Formula	Space group	Functional	Remark	Result
Nb4O5	P4_2/nmc	r2SCAN+rVV10//rev-vdW-DF2	not checked against measurements; open d shells are described poorly without a U	harmonic free energy of formation at 200 °C (from solid Nb and O2 gas at 1 bar) -2.184 eV/atom; harmonic free energy of formation at 300 °C (from solid Nb and O2 gas at 1 bar) -2.128 eV/atom; harmonic free energy of formation at 400 °C (from solid Nb and O2 gas at 1 bar) -2.073 eV/atom
NbI4	Cmc2_1	RPBE//rev-vdW-DF2	not checked against measurements	harmonic free energy of formation at 200 °C (from solid Nb and I2 gas at 1 bar) -0.119 eV/atom; harmonic free energy of formation at 300 °C (from solid Nb and I2 gas at 1 bar) -0.055 eV/atom; harmonic free energy of formation at 400 °C (from solid Nb and I2 gas at 1 bar) 0.007 eV/atom
orthorhombic WP2	-	r2SCAN+rVV10//rev-vdW-DF2	not checked against measurements	harmonic free energy of formation at 200 °C (from solid W and black phosphorus) -0.396 eV/atom; harmonic free energy of formation at 300 °C (from solid W and black phosphorus) -0.391 eV/atom; harmonic free energy of formation at 400 °C (from solid W and black phosphorus) -0.385 eV/atom
IrB	Cmcm	rev-vdW-DF2	not checked against measurements	harmonic free energy of formation at 200 °C -0.215 eV/atom; harmonic free energy of formation at 300 °C -0.218 eV/atom; harmonic free energy of formation at 400 °C -0.221 eV/atom
Ni2H	P-3m1	r2SCAN+rVV10//rev-vdW-DF2	not checked against measurements	harmonic free energy of formation at 200 °C (from solid Ni and H2 gas at 1 bar) 0.110 eV/atom; harmonic free energy of formation at 300 °C (from solid Ni and H2 gas at 1 bar) 0.130 eV/atom; harmonic free energy of formation at 400 °C (from solid Ni and H2 gas at 1 bar) 0.149 eV/atom
Ir3Si	I4/mcm	rev-vdW-DF2	not checked against measurements	harmonic free energy of formation at 200 °C -0.352 eV/atom; harmonic free energy of formation at 300 °C -0.353 eV/atom; harmonic free energy of formation at 400 °C -0.353 eV/atom
IrO2	P4_2/mnm	rev-vdW-DF2	not checked against measurements	harmonic free energy of formation at 200 °C (from solid Ir and O2 gas at 1 bar) -0.603 eV/atom; harmonic free energy of formation at 300 °C (from solid Ir and O2 gas at 1 bar) -0.537 eV/atom; harmonic free energy of formation at 400 °C (from solid Ir and O2 gas at 1 bar) -0.472 eV/atom
Mo3B2	P4/mbm	rev-vdW-DF2	not checked against measurements	harmonic free energy of formation at 200 °C -0.404 eV/atom; harmonic free energy of formation at 300 °C -0.406 eV/atom; harmonic free energy of formation at 400 °C -0.408 eV/atom
Mo3Al8	C2/m	r2SCAN+rVV10//rev-vdW-DF2	not checked against measurements	harmonic free energy of formation at 200 °C -0.335 eV/atom; harmonic free energy of formation at 300 °C -0.329 eV/atom; harmonic free energy of formation at 400 °C -0.323 eV/atom
γ-ZnCl2	-	RPBE//rev-vdW-DF2	not checked against measurements; has imaginary modes	harmonic free energy of formation at 200 °C (from solid Zn and Cl2 gas at 1 bar) -0.844 eV/atom; harmonic free energy of formation at 300 °C (from solid Zn and Cl2 gas at 1 bar) -0.792 eV/atom; harmonic free energy of formation at 400 °C (from solid Zn and Cl2 gas at 1 bar) -0.741 eV/atom
Ta5B6	Cmmm	RPBE//rev-vdW-DF2	not checked against measurements	harmonic free energy of formation at 200 °C -0.774 eV/atom; harmonic free energy of formation at 300 °C -0.770 eV/atom; harmonic free energy of formation at 400 °C -0.767 eV/atom
ZrP2	Pnma	RPBE//rev-vdW-DF2	not checked against measurements	harmonic free energy of formation at 200 °C (from solid Zr and black phosphorus) -0.961 eV/atom; harmonic free energy of formation at 300 °C (from solid Zr and black phosphorus) -0.956 eV/atom; harmonic free energy of formation at 400 °C (from solid Zr and black phosphorus) -0.951 eV/atom
Sc2C	P-3m1	rev-vdW-DF2	not checked against measurements	harmonic free energy of formation at 200 °C -0.492 eV/atom; harmonic free energy of formation at 300 °C -0.490 eV/atom; harmonic free energy of formation at 400 °C -0.489 eV/atom
CsCl-type IrAl	-	rev-vdW-DF2	not checked against measurements	harmonic free energy of formation at 200 °C -0.902 eV/atom; harmonic free energy of formation at 300 °C -0.897 eV/atom; harmonic free energy of formation at 400 °C -0.892 eV/atom
RuP3	P-1	rev-vdW-DF2	not checked against measurements	harmonic free energy of formation at 200 °C (from solid Ru and black phosphorus) -0.510 eV/atom; harmonic free energy of formation at 300 °C (from solid Ru and black phosphorus) -0.504 eV/atom; harmonic free energy of formation at 400 °C (from solid Ru and black phosphorus) -0.498 eV/atom
beta-Nb3Br8	-	r2SCAN+rVV10//rev-vdW-DF2	not checked against measurements; open d shells are described poorly without a U	harmonic free energy of formation at 200 °C (from solid Nb and Br2 gas at 1 bar) -1.026 eV/atom; harmonic free energy of formation at 300 °C (from solid Nb and Br2 gas at 1 bar) -0.963 eV/atom; harmonic free energy of formation at 400 °C (from solid Nb and Br2 gas at 1 bar) -0.901 eV/atom
monoclinic Pt3Si	-	RPBE//rev-vdW-DF2	not checked against measurements	harmonic free energy of formation at 200 °C -0.509 eV/atom; harmonic free energy of formation at 300 °C -0.510 eV/atom; harmonic free energy of formation at 400 °C -0.511 eV/atom
Pt5Al3	Pbam	rev-vdW-DF2	not checked against measurements	harmonic free energy of formation at 200 °C -0.900 eV/atom; harmonic free energy of formation at 300 °C -0.899 eV/atom; harmonic free energy of formation at 400 °C -0.899 eV/atom
MoO2I2	C2/c	rev-vdW-DF2	not checked against measurements; has imaginary modes; its phonons are doubtful	harmonic free energy of formation at 200 °C (from solid Mo and O2 gas at 1 bar and I2 gas at 1 bar) -1.028 eV/atom; harmonic free energy of formation at 300 °C (from solid Mo and O2 gas at 1 bar and I2 gas at 1 bar) -0.962 eV/atom; harmonic free energy of formation at 400 °C (from solid Mo and O2 gas at 1 bar and I2 gas at 1 bar) -0.896 eV/atom
VAl10	Fd-3m	optB88-vdW//rev-vdW-DF2	not checked against measurements	harmonic free energy of formation at 200 °C -0.105 eV/atom; harmonic free energy of formation at 300 °C -0.103 eV/atom; harmonic free energy of formation at 400 °C -0.100 eV/atom
Pt3I8	P4_12_12	r2SCAN+rVV10//rev-vdW-DF2	not checked against measurements	harmonic free energy of formation at 200 °C (from solid Pt and I2 gas at 1 bar) -0.174 eV/atom; harmonic free energy of formation at 300 °C (from solid Pt and I2 gas at 1 bar) -0.117 eV/atom; harmonic free energy of formation at 400 °C (from solid Pt and I2 gas at 1 bar) -0.061 eV/atom
Pd6P	P21/c	rev-vdW-DF2	not checked against measurements; counts from a falsely ferromagnetic state of an element	harmonic free energy of formation at 200 °C (from solid Pd and black phosphorus) -0.309 eV/atom; harmonic free energy of formation at 300 °C (from solid Pd and black phosphorus) -0.311 eV/atom; harmonic free energy of formation at 400 °C (from solid Pd and black phosphorus) -0.313 eV/atom
δ′-NbN	P6_3/mmc	r2SCAN+rVV10//rev-vdW-DF2	not checked against measurements	harmonic free energy of formation at 200 °C (from solid Nb and N2 gas at 1 bar) -1.141 eV/atom; harmonic free energy of formation at 300 °C (from solid Nb and N2 gas at 1 bar) -1.090 eV/atom; harmonic free energy of formation at 400 °C (from solid Nb and N2 gas at 1 bar) -1.038 eV/atom
ZrBr	R-3m	RPBE//rev-vdW-DF2	not checked against measurements; its phonons are doubtful	harmonic free energy of formation at 200 °C (from solid Zr and Br2 gas at 1 bar) -0.730 eV/atom; harmonic free energy of formation at 300 °C (from solid Zr and Br2 gas at 1 bar) -0.686 eV/atom; harmonic free energy of formation at 400 °C (from solid Zr and Br2 gas at 1 bar) -0.641 eV/atom